{"compound": "Zr₅GeSb₃", "space_group": "P6₃/mcm", "system": "V_Sb⁰ center, Sb-rich conditions", "method": "DFT (r2SCAN)", "remark": "ends as Ge on Sb's site beside a vacancy of Ge", "net magnetic moment change Δμ [μB]": 0.0}
{"compound": "MnNb3Se6", "space_group": "P6322", "system": "neutral Nb vacancy, site 4f at 1/3 2/3 0.0, Nb-rich", "method": "DFT (r2SCAN)", "remark": "ends as Mn on Nb's site beside a vacancy of Mn", "net magnetic moment change Δμ [μB]": -2.7}
{"compound": "Ag₂CdSiSe₄", "space_group": "I4̄2m", "system": "V_Cd⁰ center, Cd-rich conditions", "method": "r2SCAN+rVV10", "remark": "ends as Ag on Cd's site beside a vacancy of Ag", "net magnetic moment change Δμ [μB]": 0.0}
{"compound": "CaPtSi₃", "space_group": "I4mm", "system": "V_Pt⁰ center, Pt-rich conditions", "method": "DFT (r2SCAN)", "remark": "ends as Si on Pt's site beside a vacancy of Si", "net magnetic moment change Δμ [μB]": 0.0}
{"compound": "Ca₂MgPd₂", "space_group": "Immm", "system": "V_Ca⁰ center, Ca-rich conditions", "method": "DFT (r2SCAN)", "remark": "ends as Mg on Ca's site beside a vacancy of Mg", "net magnetic moment change Δμ [μB]": 0.0}
{"compound": "Co2NiIrAl4", "space_group": "R-3m", "system": "neutral Ir vacancy, Ir-rich", "method": "DFT (r2SCAN)", "remark": "ends as Co on Ir's site beside a vacancy of Co", "net magnetic moment change Δμ [μB]": 2.1}
{"compound": "CuAu-I In₀.₅Al₀.₅As", "system": "V_Al⁰ center, Al-rich conditions", "method": "r2SCAN+rVV10", "remark": "ends as As on Al's site beside a vacancy of As", "net magnetic moment change Δμ [μB]": 1}
{"compound": "Zr5GaSn3", "space_group": "P63/mcm", "system": "neutral Sn vacancy, Sn-rich", "method": "DFT (r2SCAN)", "remark": "ends as Ga on Sn's site beside a vacancy of Ga", "net magnetic moment change Δμ [μB]": 0.0}